| Formula | Case | Theory | Remark | Result |
|---|---|---|---|---|
| *CH$_3$N → *CH$_3$ + *N on NiAl(100) (Al-terminated) | - | harmonic transition-state theory on r2SCAN+rVV10//rev-vdW-DF2 | the same calculation in rev-vdW-DF2 missed its lab check on barriers | log10 k$_{fwd}$ (s⁻¹) at 200 °C -2.6; log10 k$_{fwd}$ (s⁻¹) at 300 °C 0.3; log10 k$_{fwd}$ (s⁻¹) at 400 °C 2.4; log₁₀(k_−1/s⁻¹), reverse step, per site with θ = 1 for each reacting adsorbate, T = 300 °C -11.4 |
| a-In-Ga-O (cation ratio In:Ga = 3:1) | Ga atom (neighbours O at 1.89, 1.91, 1.94 and 2.05 Å; H at 1.65 Å; nearest metal In at 3.15 Å; 1.65 Å from the defect) at an O vacancy holding two H (charge 0; as two H on metals; the missing O was bonded to 3 In and 1 Ga; nearest metals Ga at 2.1 Å, In at 2.2 Å, In at 2.2 Å, In at 2.3 Å and In at 3.6 Å) | HSE06 ΔSCF on r2SCAN geometries | not checked against measurements; a learned potential made the glass | Ga 2p binding energy relative to the average for gallium in the defect-free film 0.05 eV |